Task: estimate the RPBE//rev-vdW-DF2 result for TiI4 on a C54 TiSi2(131) surface terminated by both Si and Ti atoms (indexed with a < b < c) (remark: the same calculation in rev-vdW-DF2 missed its lab check; some starts fell apart, so it may be short-lived).
Answer: adsorption energy ΔE_ads (exothermic negative) -1.98 eV and formation energy, ΔE_form, using solid Ti, HI gas and H2 gas as references -6.35 eV

Q: What does rev-vdW-DF2 give for N2H4 adsorbed on (10-11)-oriented ε-TaN terminated by nitrogen atoms (remark: this method missed its lab check)?
A: The adsorption energy ΔE_ads (exothermic negative) is -2.03 eV and the formation energy (reference species: NH3(g), H2(g)) is -0.14 eV.

Task: estimate the rev-vdW-DF2 result for Zn-precovered Ir(111) (9.7 Zn per nm²) with adsorbed C2H4 (supercell area of 1.03 nm²) (remark: this method missed its lab check on clean surfaces).
Answer: adsorption energy ΔE_ads (exothermic negative) -1.02 eV and shift in adsorption energy vs. the clean surface (positive if weaker) 0.37 eV

Q: What does r2SCAN+rVV10 give for XeF2 on a Si(100)-(2×1) slab whose dimer atoms each carry one F (molecular adsorption, coverage 0.85 nm⁻²) (remark: not checked against measurements; at best metastable, as a reacted form is lower in r2SCAN+rVV10)?
A: The adsorbate binding energy Eb (more negative = stronger binding) is -0.66 eV.